* SmMgPd (space group P-62m): r2SCAN energy of formation -0.7 eV per atom
* YMgZn4 (space group P6/mmm): r2SCAN energy of formation -0.3 eV per atom
* NaTl3Be2F8 (space group P-3m1, trigonal): r2SCAN energy of formation -2.8 eV per atom
* K3Y2BiS6 (space group C2/m, monoclinic): r2SCAN+rVV10 energy of formation -1.8 eV per atom